First-principles data

hexagonal Au1 Bi1 Ca1 (P6_3mc), +3% equibiaxial strain in (0001) | optB86b-vdW | average DOS within approximately ±0.2 eV of the Fermi level 0.163 states/eV per atom | energy relative to the unstrained structure 18.33 meV per atom | avg. in-plane stress (+ = tension) 3.549 GPa
tetragonal Al1 Ga1 O1 Sc6 (P4_2/mmc) | SevenNet-0 (machine-learned potential) | transverse elastic wave velocity in the polycrystal 2.902 km/s | Debye temperature derived from elastic moduli 368.0 K
tetragonal Al1 Mg2 Na1 Se4 (I-42m) | WC (remark: doubtful: it includes the strain energy of another functional's geometry) | E_form -1.1 eV atom⁻¹
2H-YCuO2 (P6_3/mmc), +1.2% equibiaxial strain in (10-10) | DD-RSH-CAM | theoretical direct gap Eg,dir 5.081 eV
Ba2NiPtO6 (P3m1) | DFT (PBEsol) | elastic stiffness coefficient c33 179.5 GPa | elastic stiffness coefficient c44 4.28 GPa | Poisson's ratio (Hill) 0.361
rhombohedral I6 In2 Rb1 Y1 (R3) | GW (G₀W₀@r2SCAN) | theoretical direct gap Eg,dir 4.402 eV
trigonal Ca2 Cd1 O2 S2 Zn1 (P3m1) | TASK | electron effective mass 0.43 m_e
AlSiTaO6 (P42nm) | G0W0+BSE | lowest direct exciton binding energy 0.682 eV | n_BSE(589 nm) 2.026
Zn3Sb2 (C2/m) | HSE06 hybrid DFT (remark: doubtful: it includes the strain energy of another functional's geometry) | E_form -0.1 eV atom⁻¹; vs measured: Zn3Sb2 (phase not stated): formation enthalpy = -30.5 kJ/mol, or -0.0632 eV/atom (298 K)
monoclinic Al5 As4 Ga3 Sb4 (Cm) | r2SCAN meta-GGA | bulk modulus B0 58 GPa
ZrTa2C3 (I4/mmm) | r2SCAN+rVV10 | average DOS within approximately ±0.2 eV of the Fermi level 0.286 states/eV per atom
Te2Se (R3m), at 0.5 GPa | rev-vdW-DF2 | average volume per atom 30 Å^3/atom